Task: estimate the LAK on r2SCAN+rVV10 geometries result for 2H-stacked MoSe$_2$ (P63/mmc) in which zirconium substitutes for 4.17% of the molybdenum atoms (impurity density 6.7×10²⁰ cm⁻³) (non-SOC calculation, bulk layered phase, ordered array of charge-neutral dopants, undoped lattice constants from r2SCAN+rVV10) (remark: the same calculation in HSE06 missed its lab check).
Answer: optical effective mass along c (undoped host with as many holes in rigid bands) 1.30 m_e and optical effective mass perpendicular to c (undoped host with as many holes in rigid bands) 0.884 m_e

Task: estimate the r²SCAN result for Mo at the Ir/α-Al$_2$O$_3$ coincidence phase boundary, (111) plane of Ir against the Al-terminated (0001) plane of α-Al$_2$O$_3$ (substituting on the most open Ir site, one solute atom per 0.77 nm², matched at 3:1 surface cells, rotated by 30°, Al$_2$O$_3$ strained by -1.1% and -1.1%) (remark: not checked against measurements; an idealized interface, with no sites tried inside the Al2O3; the cell's two interfaces act on each other across the thin layer).
Answer: segregation energy from a substitutional site in bulk Ir (negative if bound) 0.43 eV

Task: estimate the G0W0@ωB97X-D3(BJ)//ωB97X-D3(BJ) result for gaseous IrH(PF3)2 (name: hydridobis(trifluorophosphine)iridium) (remark: not checked against measurements).
Answer: binding energy of occupied level 7 (counted from the highest, with levels of like energy grouped) 15.8 eV, binding energy of occupied level 8 (counted from the highest, with levels of like energy grouped) 16.3 eV, binding energy of occupied level 9 (counted from the highest, with levels of like energy grouped) 17.4 eV, binding energy of occupied level 10 (counted from the highest, with levels of like energy grouped) 18.6 eV, binding energy of occupied level 11 (counted from the highest, with levels of like energy grouped) 18.8 eV and binding energy of occupied level 12 (counted from the highest, with levels of like energy grouped) 19.4 eV

Q: What does RPBE//r2SCAN+rVV10 give for the reaction BaCl* + F* → Ba vacancy + BaFCl(g) at a top Ba atom (originally bonded to 7 F) on BaF$_2$(111) (1.48 nm² slab cell) (remark: not checked against measurements)?
A: The desorption energy of the etch product is 4.20 eV.

Q: What does RPBE give for Ga at the Σ5 (310)[001] symmetric tilt grain boundary in bcc Mo (one solute atom per 0.78 nm²) (remark: only its sign in r2SCAN was checked against measurements)?
A: The Rice-Wang change in the work of separation per solute atom (negative if embrittling) (solute at its most stable site on either fracture surface) is -1.39 eV.

Task: estimate the GGA-PBEsol result for Zr-segregated Mo(110)/3C-SiC(111) coincidence interface, Si-terminated (1 solute per 0.84 nm², 6:5 surface unit cell match, twist angle 19.5°, SiC strain 2.3% and 0.2%) (remark: not checked against measurements; an idealized interface, with no sites tried inside the SiC).
Answer: segregation energy from a substitutional site in bulk Mo (negative if bound) (most stable site) -0.84 eV

Q: What does ωB97M-V/SMD//B3LYP-D4 give for Zr-O bond scission in Zr(OSiH$_3$)$_2$(OH)-OSiH$_3$ (Zr silicate cluster model) by H$_2$O$_2$ in water without O-O bond cleavage (3 extra explicit H2O, [etchant] = 1 M, incoming ligand coordinates to the metal first) (remark: this method missed its lab check; includes the metal's uptake of water; the metal may hold too few waters; forms with a further bridge, which can be much lower, were left out)?
A: The electronic energy of the third intermediate relative to the separated reactants (with the bond whole and a new group other than water on the metal) is -101.8 kJ/mol, the electronic energy of the fourth transition state relative to the separated reactants (Zr-O breaks) is -75.4 kJ/mol and the electronic energy of the product complex relative to the separated reactants is -98.2 kJ/mol.

Q: What does r2SCAN ΔSCF give for the Cl-vacancy pair ($\mathrm{Cl_{S}}$–$\mathrm{V_{S}}$) in sphalerite (zinc sulphide) (charge +1, atom: Zn with 2 S at 2.47 Å, 1 Cl at 2.85 Å and 2 Zn at 2.85 Å, 1.5 Å from the defect) (remark: such values missed their lab check, which had only other elements)?
A: The core-level Zn 2p binding-energy shift (relative to the perfect crystal) is 0.67 eV, the initial-state part of the Zn 2p shift (relative to the perfect crystal) is 0.73 eV and the final-state (screening) part of the Zn 2p shift (relative to the perfect crystal) is -0.06 eV.

Q: What does rev-vdW-DF2 give for SiH$_2$I$_2$(ads) → SiHI$_2$(ads) + H(ads) on Si-terminated PtSi(011), axes b < a < c, at an I precoverage of 6.3 nm⁻² (slab cell with a surface area of 1.58 nm²)?
A: The Si-H distance in the transition state (breaking bond) is 2.07 Å, the magnitude of the transition state's imaginary frequency (rigid slab) is 221 cm-1, the net Bader charge on the adsorbate in the transition state is 0.13 e and the zero-point correction to the forward barrier is -0.08 eV.

Q: What does PBE0-D3(BJ)//ωB97X-D3(BJ) give for the gas-phase dissociative electron attachment e⁻ + ScH(tBu)2 → ScH(tBu)⁻ + tBu (remark: not checked against measurements)?
A: The thermochemical threshold energy at 0 K is 1.84 eV.

Task: estimate the r²SCAN result for an O atom (bonded to 1 In and 2 Ga; to 1 In and 3 Ga without the defect; 2.36 Å from the defect) at an O vacancy (charge +2; the missing O was bonded to 1 In, 1 Ga and 1 Zn; nearest metals Zn at 2.3 Å, In at 2.4 Å, Ga at 2.6 Å, In at 3.0 Å and In at 3.2 Å) in a-In–Ga–Zn–O with cation ratio In:Ga:Zn = 2:3:1 (remark: not checked against measurements; a learned potential made the glass; includes a lasting rearrangement of the glass; without the cell's charged background, about 0.2 eV higher per unit of positive charge; with the core hole its sign may differ).
Answer: initial-state O 1s binding-energy shift (relative to its element's mean in the defect-free film) 0.07 eV and initial-state O 1s binding-energy shift (relative to the same atom without the defect) -0.42 eV

Q: What does r2SCAN+rVV10 give for CO on the fluorinated rutile GeO$_2$(110) surface carrying 5.6 terminal and 5.6 bridging F atoms per nm² (molecular adsorption, coverage 0.93 nm⁻²)?
A: The shortest nonbonded distance from adsorbate C to surface F is 2.97 Å and the largest change in C-O bond length on adsorption is -0.001 Å.